formula	system	functional	remark	result
wurtzite ZnO with Mg on 16.7% of the cation sites	(0001) film at -1% biaxial strain, one quasi-random Zn40Mg8O48 cell, uniform polarization reversal through the layered hexagonal structure	r2SCAN meta-GGA	the same calculation in r2SCAN+rVV10 missed its lab check; real films switch at far lower fields	intrinsic coercive field from max. dE/dP along the path, forward switching 31.7 MV/cm; theoretical intrinsic coercivity from the steepest slope of the polarization-reversal path, backward 31.6 MV/cm
a-In-Zn-O (cation ratio In:Zn = 1:3)	O atom (bonded to 4 Zn; 3.74 Å from the defect) at interstitial H (charge -1; as a hydroxyl; nearest metals In at 2.4 Å, Zn at 2.5 Å, Zn at 2.6 Å, Zn at 2.8 Å and Zn at 2.9 Å)	r2SCAN meta-GGA	such values missed their lab check; a learned potential made the glass; it may ionize in a larger cell; metals trap two of the electrons, and in HSE06 such forms are almost never as stable as charge +1; includes a lasting rearrangement of the glass	nuclear quadrupole coupling constant C_Q of ¹⁷O -2.30 MHz; electric field gradient asymmetry parameter 0.76
pristine TiN(100)	ordered monolayer of the thiol C12H10S (R-SH → RS* + ½ H2, R = biphenyl-4-yl)	optB88-vdW on rev-vdW-DF2 geometries	not checked against measurements; a small difference, which magnifies errors	differential reaction energy per molecule from 3.20 to 3.74 molecules/nm² (negative = favorable) -1.3 eV; differential reaction energy per molecule from 3.74 to 4.48 molecules/nm² (negative = favorable) -1.1 eV
the gas-phase dissociative electron attachment e⁻ + AlMe3(NHMe2) → AlMe3⁻ + HNMe2	-	CCSD(T)//ωB97X-D3(BJ)	not checked against measurements	thermodynamic threshold (T = 0 K) 1.26 eV
hydrogen abstraction from CH$_{3}$CH$_{2}$OH* by acac*, yielding CH$_{3}$CH$_{2}$O* and Hacac*, on Co(0001)	Hacac: acetylacetone (enol), acac: acetylacetonate	RPBE//rev-vdW-DF2	not checked against measurements	ΔE of reaction with adsorbates at infinite separation 0.04 eV
near-interface Si dangling bond with two Si and one O back-bonds at SiO$_{2}$ on Si-strained Si$_{0.75}$Ge$_{0.25}$(001)	0.7 Å into the Si0.75Ge0.25 from interface 2, total charge -1, reaction: Si-H + H in a bond of the channel → bare Si + H2	r2SCAN meta-GGA	one path at one site in one model; the bonds that change differ from those named; the same calculation in HSE06 missed its lab check	energy of the initial state relative to the neutral dangling bond alone, H2 in the gas and an electron at the conduction edge of Si0.75Ge0.25 0.02 eV; energy of the transition state relative to the neutral dangling bond alone, H2 in the gas and an electron at the conduction edge of Si0.75Ge0.25 0.97 eV
non-crystalline SiCN hydrogenated to 39 at.% H (cell formula Si$_{36}$N$_{22}$C$_{28}$H$_{54}$)	reaction Si-CH3 + NH3 → Si-NH2 + CH4 of one molecule with one Si-CH3 bond, one site picked for a low-lying TS, d(Si–C) = 1.86 Å, attacked Si bound to 2 N + 2 C, leaving C to 3 H + 1 Si, ∠Si–C–X = 110°, 111°, 112°	r2SCAN on r2SCAN+rVV10 geometries	not checked against measurements; the glass is a bond-switching model	encounter complex energy relative to the infinitely separated molecule and glass -0.17 eV
reaction CH3CH2OH(g) → 1/2 CO2(g) + 3/2 CH4(g)	-	optB88-vdW//rev-vdW-DF2	not checked against measurements	reaction energy (electronic) -0.71 eV; reaction Gibbs energy at 200 °C with all gaseous species at partial pressures of 1 bar -1.40 eV; reaction Gibbs energy at 300 °C with all gaseous species at partial pressures of 1 bar -1.52 eV; reaction Gibbs energy at 400 °C with all gaseous species at partial pressures of 1 bar -1.63 eV
w-GaN:Y with Y at 41.7% of cation sites	fully relaxed, single Ga$_{28}$Y$_{20}$N$_{48}$ SQS	r2SCAN+rVV10	-	effective coordination number around Ga 3.9; average first-shell bond length of Ga 1.981 Å; effective coordination number around Y 4.0; average first-shell bond length of Y 2.235 Å; effective coordination number around N 3.6; average first-shell bond length of N 2.048 Å
precursor complex in the gas-phase ligand metathesis of GaF$_{3}$ with SiH$_{2}$Cl$_{2}$ giving GaHF$_{2}$ and SiHCl$_{2}$F	in the singlet electronic state	PBE0-D3(BJ)//ωB97X-D3(BJ)	not checked against measurements	enthalpy at 298 K with respect to the infinitely separated reactants -54.2 kJ/mol
La-doped m-Hf$_{0.5}$Zr$_{0.5}$O$_{2}$ (P21/c), 12.5 cat% La, with 3.12% compensating O vacancies	Hf$_{14}$Zr$_{14}$La$_{4}$O$_{62}$ SQS supercell, one configuration, matched to the polar phase's (001) plane at -2% biaxial strain, own lowest-energy orientation	r2SCAN meta-GGA	not checked against measurements	tr(ε^S)/3 (static, relative) 20.0; static ε$_{zz}$ at fixed strain, z along the film normal, the long axis along z and the twofold axis normal to z 17.6; one third of the trace of the optical dielectric tensor 4.65; smallest principal value of ε$_{r}$^S (static) 17.5; intermediate principal low-frequency dielectric constant at constant strain, ionic plus electronic 20.1; largest principal static dielectric constant at fixed strain 22.3
amorphous In-Ga-Zn oxide (In:Ga:Zn = 1:3:2)	O atom (neighbours Ga at 1.83 Å (which has 4 O), Zn at 1.89 Å (4 O), Zn at 1.91 Å (4 O); 2.87 Å from the defect) at an O vacancy (charge +1; the missing O was bonded to 2 Ga and 2 Zn; nearest metals Zn at 1.4 Å, Ga at 1.8 Å, Zn at 2.3 Å, Ga at 2.3 Å and Ga at 3.4 Å)	LAK on r2SCAN geometries	a learned potential made the glass; this form is never the stable one in HSE06	s-projected atomic spin population (PAW sphere) 0.004 electrons; p-electron spin moment of the atom within its PAW sphere 0.061 electrons